Computed values

Y2ZnIn, (110) thin film, ca. 10 Å thick, outermost indium exchanged for aluminum; DFT-PBEsol; density of states within about 0.2 eV of the Fermi level 1.091 states/eV per atom
HfTiP [P31m], zirconium on the hafnium site, substitution level 1/9; SevenNet-0 (machine-learned potential); substitution energy -0.1 eV